Simulation summary

* double perovskite La2FeCoO6 (11-20) (space group R-3), 10.9 Å thick layer: DFT-r2SCAN electron affinity (EA) 4.32 eV
* ordered In0.5Ga0.5As0.5Sb0.5 (11-20) (space group P3m1), 4.3 Å thick layer: DFT-HSE06 electron affinity (EA) 3.45 eV
* BaTiV2O8 (110) (space group C2/m), 4.7 Å thick layer: DFT-PBEsol electron affinity (EA) 4.96 eV
* Sb2Te5, neutral Sb-on-Te antisite (4-fold site) in a sheet, 35-atom cell: HISS electron affinity (EA) 5.14 eV
* RbTlI2 (11-20) (space group R3m), 9.8 Å thick layer: DFT-r2SCAN electron affinity (EA) 1.85 eV
* tetragonal scheelite BiVO4 (101), 14.0 Å thick layer: HLE16 electron affinity (EA) 5.14 eV
* In3Se2S2 (110) (space group C2/m), 14.8 Å thick layer: DFT-r2SCAN electron affinity (EA) 5.04 eV
* KCO2H (100) (space group Cmcm), 11.7 Å thick layer: DFT-r2SCAN electron affinity (EA) 2.35 eV
* Ge9C (010) (space group Cm), 7.7 Å thick layer: DFT-HSE06 electron affinity (EA) 4.43 eV
* LaSeO3F (010) (space group P21/m), 11.1 Å thick layer: DFT-HSE06 (remark: doubtful: the cells may differ in a second way, such as a distortion that only some of them made, so their differences needn't come from the stated change) electron affinity (EA) 1.74 eV
* alpha-Rb2Te (space group Pnma), (010) surface, 11.0 Å film: DFT-r2SCAN electron affinity (EA) 1.32 eV; vs expt.: Rb2Te (phase not stated): electron affinity 0.5 eV
* CdHg2Se2Te (space group Cmc21), (100) surface, 19.8 Å film: vdW-DF2 electron affinity (EA) 5.26 eV
* SrTeO4 (001) (space group Pbcn), 7.6 Å thick layer: DFT-PBEsol electron affinity (EA) 4.50 eV
* ordered Cd0.5Zn0.5S (110) (space group Pmn21), 3.4 Å thick layer: r²SCAN+rVV10+SOC electron affinity (EA) 3.37 eV
* InGaB2As4 (space group P1), (010) surface, 5.5 Å film: DFT-HSE06 electron affinity (EA) 4.99 eV
* CoPS (010) (space group P21/c), 13.4 Å thick layer: DFT-r2SCAN electron affinity (EA) 4.86 eV